Calculated properties

Compound; Case; Functional; Remark; Result
dried amorphous SiO2 surface with strained, exposed Si and a free OH density of 1.4 nm⁻²; "C atom (bonded to 3 H and C; 2.2 Å above the adsorbate-free surface's top heavy atom) of intact adsorbed iPrOH, surface coverage 0.69 nm⁻²"; PBEsol ΔSCF on r2SCAN+rVV10 geometries; "its lab check passed, but had no case like this; one small patch, and a learned potential made the glass; the surface is metastable, as it has a lower form; at best metastable, as a reacted form is lower"; EB(C 1s) (adsorbate-free surface E_vac = 0, calibrated to one experimental line) 291.93 eV
bare Ru(0001) slab; "C atom (in C2H6Ga; bonded to 3 H and Ga; one of 2 alike) of the adsorbed product of the step GaMe3 → GaMe2* + Me*, surface coverage 0.99 nm⁻²"; PBEsol ΔSCF on r2SCAN+rVV10 geometries; "its lab check passed, but had no case like this; the product may have lower forms"; BE(C 1s) relative to the Fermi edge with single-line experimental calibration 283.11 eV